At the r2SCAN+rVV10 level, the reaction Ta-O + NH3 → Ta-NH2 + H-O of one molecule with one Ta-O bond in amorphous-phase Ta2O5 (at one 2.07 Å bond picked as typical, with the attacked Ta bonded to 6 O, and the leaving O to 3 Ta at angles of 106° and 106° to the bond, with the molecule beside it, before it reacts) (remark: a learned potential made the glass; other bonds change too) shows a distance from the attacked Ta to the leaving O of 2.05 Å, a distance from the attacked Ta to the molecule's N of 3.37 Å, a distance from the molecule's N to the transferred H of 1.06 Å and a distance from the leaving O to the transferred H of 2.12 Å.